Calculated properties

Calculations on ordered Sn0.125Ge0.125Si0.75 (R3m) with PBE (remark: without LO-TO splitting) yield a highest optical phonon frequency at Γ of 464 cm^-1.
Calculations on TlMn3O4 (Fm-3m) with PBE+U yield a formation energy from the elements of -1.5 eV per atom.
Calculations on rock-salt TiC (Fm-3m) with LDA (remark: without LO-TO splitting) yield a highest optical phonon frequency at Γ of 552 cm^-1.
With r2SCAN, we obtain for beta-quartz SiO2 (remark: doubtful) an orientationally averaged effective hole mass (harmonic average) of 2.765 m_e.